Calculated properties

When the initial uptake of MoOCl4 with no inhibitor on bare TiC(100) versus amorphous SiO2 with 4.1 OH per nm² (precursor at 10 Pa) is calculated with transition-state theory on rev-vdW-DF2//r2SCAN+rVV10 (no better than guessing on published processes) (remark: this method missed its lab check on sticking probabilities; first steps on ideal surfaces, not a film's selectivity; one patch of a glass that a learned potential made; the slab has a lower form; this approach missed its lab check on selectivity; uptake on TiC(100) may be too high), the lg of the uptake rate on TiC(100) relative to that on SiO2, at 250 °C is 2.3, the lg of the uptake rate on TiC(100) relative to that on SiO2, at 400 °C is 2.9 and the lg of the uptake rate on TiC(100) relative to that on SiO2, at 550 °C is 3.2.